With r2SCAN meta-GGA, we obtain for Ca2RhAu in Fm-3m a net magnetization of 0.00 μB per atom.
Calculations on β-thorium tetrachloride (start: HSE06) with derived from G0W0@HSE06 yield a ΔEg (G₀W₀ − HSE06) of 1.71 eV.
Calculations on RbYSe2 in R-3m with HSE06 hybrid DFT yield a theoretical bandgap energy of 2.81 eV.
With r2SCAN meta-GGA, we obtain for Na2MgSi in P63/mmc an atomic volume of 23.5 Å³/atom.
With r2SCAN+rVV10, we obtain for EuNi2P4 in Fddd an enthalpy of formation of -0.78 eV/atom.
Calculations on Cu2ZrF10 in P-6m2, #187 with r2SCAN meta-GGA yield a crystal density of 3.87 g cm⁻³, an energy relative to the most stable decomposition products of 75 meV atom⁻¹ and a cohesive energy of 4.22 eV/atom.
With rev-vdW-DF2, we obtain for Zr3AlN in Cmcm, #63 a net magnetization of 0.00 μB per atom.
Calculations on KCrTe in P4/nmm, #129 with r2SCAN+rVV10 yield a net magnetization of 0.00 μB per atom.
With r2SCAN meta-GGA, we obtain for ScNi2Zn3 in P6/mmm, #191 a compression modulus of 125 GPa.
With r2SCAN+rVV10, we obtain for LiRuIF5 in P-1 a largest atomic magnetic moment of 1.43 μ_B, a magnetization of 0.00 T and a lowest energy among non-FM spin configurations, referenced to FM of -68 meV per magnetic atom.
With r2SCAN meta-GGA, we obtain for CoPdGe2 in Pmc2_1, #26 an atomic volume of 14.5 Å³/atom.
With HSE06 hybrid DFT, we obtain for Cs3TaS4 in I-43m a theoretical min. direct gap of 3.67 eV.